wurtzite GaN [P63mc], Ca on Ga's site next to Cd on Ga's site, charge +1, spin 3/2, about C1 symmetry, nucleus: Ga with 4 N at 1.91 to 1.95 Å, 4.09 Å from the atom with the most spin by PBEsol on HSE06 geometries (remark: a state with opposed spins is lower; the ground state is unsure) → nuclear quadrupole coupling constant (NQCC) of gallium-69 -7.30 MHz, spin density integrated over the atom's Voronoi cell 0.002 electrons
monoclinic Ga2O3, substitutional sulfur on the oxygen site, charge +3, spin 1/2, on the O site with 3 Ga at a mean 1.91 Å, about C1 symmetry, nucleus: Ga with 3 O at 1.78 to 1.81 Å and 1 S at 2.36 Å, 2.36 Å from the atom with the most spin by r2SCAN on HSE06 geometries (remark: this charge is never the stable one) → nuclear quadrupole coupling constant (NQCC) of gallium-69 59.6 MHz, spin density integrated over the atom's Voronoi cell -0.003 electrons
InGaZnO4 [P2/m], complex of substitutional aluminum on the zinc site and substitutional lithium on the zinc site, Ga and Zn ordered in rows, charge +1, spin 1/2, about C1 symmetry, nucleus: Ga with 5 O at 1.87 to 2.12 Å, 1.92 Å from the atom with the most spin by HSE06 (remark: the sign means little, as η is near 1) → nuclear quadrupole coupling constant (NQCC) of gallium-69 12.9 MHz, ηQ 0.92
baddeleyite (ZrO2), complex of substitutional carbon on the oxygen site and substitutional gallium on the zirconium site, charge 0, spin 1/2, on the O site with 3 Zr at a mean 2.09 Å, about C1 symmetry, nucleus: Ga with 3 O at 1.86 to 1.99 Å and 1 C at 1.92 Å, part of the defect, 1.92 Å from the atom with the most spin by r2SCAN on HSE06 geometries (remark: this charge is never the stable one) → nuclear quadrupole coupling constant (NQCC) of gallium-69 -54.6 MHz, spin density integrated over the atom's Voronoi cell 0.003 electrons